- nickel trialuminide(11-20) surface (R-3m), 5.6-Å-thick slab: GGA-PBEsol surface energy σ 1.41 J/m2
- monteponite (cadmium(II) oxide), (110) surface plane, 10.1-Å-thick slab: LDA (VWN) (remark: doubtful: it includes the strain energy of another functional's geometry) surface energy σ 1.51 J/m2 [observed: CdO (Fm-3m): mean surface energy 0.5 J/m² (rough surface enthalpy from heat of dissolution of powder, heat of solution calorimetry)]
- VCrAs2(010) surface (Pmc2_1), 6.2-Å-thick slab: GGA-PBEsol surface energy σ 2.50 J/m2
- CuAu-type NiPt(110) surface, 9.5-Å-thick slab: vdW-DF-C09 (remark: doubtful: it includes the strain energy of another functional's geometry) surface energy σ 2.86 J/m2
- SrAgAs (P63/mmc), (11-20) surface, 4.4 Å film: PET-OMat-S (machine-learned potential) surface energy σ 0.68 J/m2
- MoCrAl (I4mm), (110) surface, 8.7 Å film: GGA-PBEsol (remark: doubtful) surface energy σ 2.41 J/m2
- Si3C2Ge(110) surface (C222_1), 9.1-Å-thick slab: PET-OMAD-S (machine-learned potential) surface energy σ 1.47 J/m2
- Ti2Mo2CN(100) surface (I-4m2), 6.3-Å-thick slab: GGA-PBEsol surface energy σ 2.22 J/m2